Calculated properties

| Formula | Symmetry | System | Theory | Remark | Result |
|---|---|---|---|---|---|
| ordered PtSi0.75Ge0.25 | R3m, #160 | - | r²SCAN | - | formation energy from the elements -0.48 eV/atom |
| PtNi2Co3 | P4/mmm | - | EAM (force field) | - | bulk modulus B_0 183 GPa |
| CuBiS2 | Pnma | - | r²SCAN | without LO-TO splitting | highest-frequency Γ mode without LO–TO splitting 321 cm-1 |
| SnMnSr2O6 | I4/m, #87 | (001) plane strained biaxially by +2.4% | HSE | - | lowest q = 0 optical phonon frequency ν_opt (minus sign if imaginary) -95.33 cm-1 |
| Al2CuTi3 | P2/m, #10 | - | HSE | - | calculated E_gap 0.00 eV |
| LaGeNO2 | Imma, #74 | - | r²SCAN | - | calculated E_gap 1.45 eV |
| Ga4AlP4Sb | R3m, #160 | - | HSE | doubtful: it includes the strain energy of another functional's geometry | formation energy from the elements -0.44 eV/atom |
| PtSnS2Se2 | C2/m, #12 | - | HSE06+D3(BJ) | - | average electron effective mass 0.41 m₀ |
| TiSi5C6 | R3, #146 | - | PET-OMAD-S (machine-learned potential) | - | Hill shear modulus 129.2 GPa; modulus of elasticity (Hill average) 319.0 GPa; elastic stiffness constant C11 393.8 GPa; elastic stiffness constant C12 139.9 GPa; elastic stiffness constant C13 93.04 GPa; elastic stiffness constant C33 365.5 GPa |
| CSe2 | C2/c | - | r²SCAN+D3(BJ) | - | volume 29.5 Å³ per atom |
| WPd3 | P63/mmc | - | HSE | - | elastic stiffness constant C33 433.9 GPa; elastic stiffness constant C44 73.46 GPa; ν_VRH 0.334; polycrystalline longitudinal sound velocity 5.082 km s⁻¹; polycrystalline transverse sound velocity 2.539 km s⁻¹; Debye temperature from elastic constants 345.9 K |
| GaAlSe3 | Cc | - | GGA-PBEsol | - | Hill shear modulus 21.12 GPa; modulus of elasticity (Hill average) 51.85 GPa; ω_max(Γ) of the simulation cell 401.4 cm-1; ν_VRH 0.227; polycrystalline longitudinal sound velocity 3.644 km s⁻¹; polycrystalline transverse sound velocity 2.165 km s⁻¹ |
| GeZr4S3Se7 | P3m1, #156 | - | SevenNet-l3i5+D3(BJ) (machine-learned potential) | - | Hill shear modulus 17.20 GPa; modulus of elasticity (Hill average) 44.26 GPa; elastic stiffness constant C11 102.5 GPa; elastic stiffness constant C12 34.50 GPa; elastic stiffness constant C13 14.10 GPa; elastic stiffness constant C33 34.23 GPa |
| Co2YP2 | I4/mmm, #139 | - | r²SCAN | - | density of states within about 0.2 eV of the Fermi energy 0.314 states/eV per atom; spin polarisation in the vicinity of the Fermi level 5.10 %; maximum local spin moment 0.855 μB |
| InSbGeSe4 | R3m, #160 | - | EV93 | doubtful | average electron effective mass 0.28 m₀ |
| MnCo4Fe | P6/mmm, #191 | +1.2% uniaxial strain parallel to [0001] | OFR2 | doubtful | magnetization M 0.70 μ_B/atom |